Computed values

Calculations on alpha-aluminium oxide with HSEsol yield a static εr of 9.7. Experimentally, it has a static permittivity of 9.8 (corundum, possibly at 500 C).